First-principles data

ordered MgSn0.5Ge0.5O3 (space group C2/m, monoclinic) was studied in r2SCAN, where its mass per unit volume equals 5.585 g/cm3, its mean nearest-neighbour distance equals 1.978 Å, its lattice parameter a equals 9.562 Å, its lattice constant b equals 2.907 Å, its length of lattice vector c equals 7.204 Å and its β (conventional cell) equals 94.07 degrees.
ZrMoS4 (space group Pm, monoclinic) (-1.5% biaxial strain parallel to (001)) was studied in r²SCAN+D3(BJ), where its softest optical mode frequency at q = 0 (negative if unstable) equals 111.9 cm-1.
Within vdW-DF-cx, PtZn2Cu4 (space group I4/mmm, tetragonal) is found to have a volume of 13.9 A^3/atom.
LiTiPdIn (space group F-43m, cubic) was studied in PBEsol, where its average electron effective mass equals 1.73 m_0.
Within r2SCAN, YCo2BSi (space group I4mm, tetragonal) is found to have a ρλ along the c-axis of 7.396 10⁻¹⁶ Ω m².
Within r2SCAN, La2MgZnN (space group P4/mmm, tetragonal) (at 4.5 gigapascals) is found to have a softest optical mode frequency at q = 0 (negative if unstable) of 20.34 cm-1.
γ-TiAl was studied in AM05, where its electronic DOS in a window of about ±0.2 eV centered on the Fermi energy equals 0.918 states/eV per atom and its Fermi-surface average of vF equals 3.641 10⁵ m/s.
ordered Ba0.5Ca0.5 (space group P-3m1, trigonal) was studied in r²SCAN-L, where its electronic DOS in a window of about ±0.2 eV centered on the Fermi energy equals 1.581 states/eV per atom.
ordered Mg0.5Zn0.5S0.75Se0.25 (space group Pm, monoclinic) ([010] axis strained uniaxially by -1.6%) was studied in HSE06, where its calculated electronic band gap equals 3.33 eV.
Within PET-MAD-S 1.6 (machine-learned potential), CaYC4 (space group Cmmm) (remark: without LO-TO splitting) is found to have a highest Γ-point phonon frequency of 1831 cm-1.
Within LDA, BaTiWO6 (space group P312, trigonal) (remark: doubtful: it includes the strain energy of another functional's geometry) is found to have a heat of formation of -3.11 eV per atom.
FrAgF5 (space group C2/m, monoclinic) (-1% biaxial strain parallel to (010)) was studied in r2SCAN, where its electronic DOS in a window of about ±0.2 eV centered on the Fermi energy equals 0.074 states/eV per atom, its strain energy equals 0.505 meV/atom and its direction-averaged in-plane stress σip (positive for tension) equals -0.452 GPa.
Within PBEsol, HfRuVN3 (space group Imm2, orthorhombic) (with the lattice vectors of HfTiVN3) is found to have an electronic DOS in a window of about ±0.2 eV centered on the Fermi energy of 0.598 states/eV per atom, a spin polarization ratio near the Fermi energy of 59.78 % and a maximum site-projected spin moment of 0.803 μB.
Within r2SCAN, MgAgTe2 (space group Amm2, orthorhombic) is found to have a heat of formation of -0.46 eV per atom.
ordered ZrS0.5Se0.5Te (space group P3m1, trigonal) was studied in LDA, where its electronic DOS in a window of about ±0.2 eV centered on the Fermi energy equals 0.552 states/eV per atom.
Within AM05, Hg3S2Se (space group C2/c) is found to have a calculated min. direct gap of 1.404 eV.